First-principles data

With ωB97X-D3(BJ), we obtain for the gas-phase oxidative addition Pt(CH3)2(cod) + HCl → PtH(CH3)2(cod)Cl (cod: 1,5-cyclooctadiene) a first reactant's Hirshfeld charge on platinum of 0.36 e, a reacting Cl-H bond distance in reactant 2 of 1.28 Å, a Cl-H Mayer BO (reacting bond, reactant 2) of 0.99 and a Cl Hirshfeld charge (reactant 2) of -0.13 e.
With ωB97X-D3(BJ), we obtain for the vapor-phase conversion of Pt(CH3)2 into PtH(CH3)2(OH) via H2O oxidative addition a first reactant's Hirshfeld charge on platinum of 0.17 e, a reacting O-H bond distance in reactant 2 of 0.96 Å, an O-H Mayer BO (reacting bond, reactant 2) of 1.00 and an O Hirshfeld charge (reactant 2) of -0.33 e.